{"compound": "wurtz-stannite AgCd₂GaS₄", "system": "substitutional titanium impurity at the gallium site (Ti_Ga), 1/4 substitution", "method": "DFT-PBEsol", "total spin moment m_s of the cell [μ_B]": 0.926, "largest atomic spin magnetic moment [μ_B]": 0.665}